Calculated properties

Within r²SCAN+rVV10, rhombohedral Ag₂ZrCl₆ in R3̄ (under biaxial strain of +2% in the (0001) plane) is found to have an atomic volume of 25 Å³ per atom.

Within MACE-MPA-0 (machine-learned potential), Pd3Ag in Pm-3m (-2.25% biaxial strain in the (001) plane, other dimensions held) (remark: without LO-TO splitting) is found to have a top zone-centre optical mode of 203 cm-1.